compound, space group, functional, result
Na3Ni2FeO6, C2/m, HSE06, max. abs. magnetic moment per Fe atom (within atomic spheres) 4.01 μB; max. abs. magnetic moment per Ni atom (within atomic spheres) 0.93 μB; max. abs. magnetic moment per O atom (within atomic spheres) 0.24 μB
trigonal AcPtBr, P-3m1, r2SCAN+rVV10, computed Eg 1.11 eV
CaAu2In2, P21/m, r²SCAN, N(EF) 0.29 per eV per atom
tetragonal Sr2Pd4ZnGa3, P-4m2, r²SCAN, enthalpy of formation -0.72 eV per atom
trigonal La2Au6Ga, P-3m1, r²SCAN, L* 84; a* coordinate in CIELAB color space -3; colour coordinate b* 7; C* 8
cubic MnPdAuIn, F-43m, r²SCAN, bulk modulus K 127 GPa
tetragonal La2Pd4InAl3, P-4m2, r²SCAN, worst-axis resistivity scaling figure of merit ρ0 × λ 34.7 ×10⁻¹⁶ Ω m²
orthorhombic YNiB4, Cmmm, r²SCAN, worst-axis resistivity scaling figure of merit ρ0 × λ 21.5 ×10⁻¹⁶ Ω m²
NpNiAsN, P4/nmm, r²SCAN, PDOS(EF) of neptunium 6d orbitals per eV per atom of Np 0.17; PDOS(EF) of neptunium 5f orbitals per eV per atom of Np 1.30; PDOS(EF) of nickel 3d orbitals per eV per atom of Ni 0.66; PDOS(EF) of arsenic 4s orbitals per eV per atom of As 0.031; PDOS(EF) of arsenic 4p orbitals per eV per atom of As 0.41; PDOS(EF) of nitrogen 2p orbitals per eV per atom of N 0.072
monoclinic CaSn(PO4)2, C2/c, r²SCAN, b-axis electron effective mass 0.53 mₑ; effective mass mn* for electrons 8° away from the c axis 0.81 mₑ; electron effective mass m* along a direction tilted 8° from the reciprocal axis a* 0.89 mₑ
orthorhombic Ca2Au3In4Ge2, Cmmm, r²SCAN, worst-axis resistivity scaling figure of merit ρ0 × λ 28.4 ×10⁻¹⁶ Ω m²
Zn2SnSiN4, I-4, r²SCAN, bulk modulus K 180 GPa
CrNiAs2, Pnnm, r²SCAN, N(EF) 0.47 per eV per atom
tetragonal CaMnSb2, P4/nmm, r2SCAN+rVV10, cell volume per atom 25.6 Å³ per atom
cubic KSrPd4, F-43m, r²SCAN, "unscreened plasma frequency 3.54 eV; vF,rms 4.61 ×10⁵ m/s; λ × ρ0 18.9 ×10⁻¹⁶ Ω m²"
cubic BaCu3P3, Pm-3n, r²SCAN, "unscreened plasma frequency 3.99 eV; vF,rms 5.14 ×10⁵ m/s; λ × ρ0 16.9 ×10⁻¹⁶ Ω m²"